OH-terminated amorphous HfO2 (6.7 OH nm⁻²), reaction Mo(PhEt)2 → Mo(PhEt)* + PhEt (Mo(PhEt)2 = bis(ethylbenzene)molybdenum), A = 1.19 nm² per cell by HSE06-D3(BJ)//r2SCAN+rVV10 (remark: not checked against measurements; one patch of a glass that a learned potential made) => reaction energy from the separated reactants to the adsorbed products -0.42 eV, ΔE, separated reactants → separated products 0.49 eV, byproduct desorption energy, E_des 0.91 eV